DFT results

We ran vdW-DF-cx on Mn2Co4In3Ga3 (space group I4/mmm) and found that its magnetic moment per atom is 0.4 Bohr magnetons per atom.